Calculated properties

wurtzite AlN with Ca on 12.5% of the cation sites and Si on 12.5% of the cation sites, stress-free, one quasi-random Al36Ca6Si6N48 cell, single domain
functional: DFT-HSE06
remark: not checked against measurements
elastic constant C11: 331 GPa
elastic constant C12: 135 GPa
elastic constant C13: 108 GPa
elastic constant C33: 316 GPa
elastic constant C44: 100 GPa

HfO$_2$:Ti (Pca2₁, Ti on 12.5% of cation sites), (111)-oriented film, ε = -2% (biaxial), one Hf$_{28}$Ti$_4$O$_{64}$ special quasirandom structure, monodomain, x1 along the long cell axis, x3 along P referenced to fluorite
functional: DFT-PBEsol
remark: not checked against measurements
elastic constant C11: 424 GPa
elastic constant C22: 407 GPa
elastic constant C33: 387 GPa
elastic constant C23: 137 GPa
elastic constant C13: 131 GPa
elastic constant C12: 174 GPa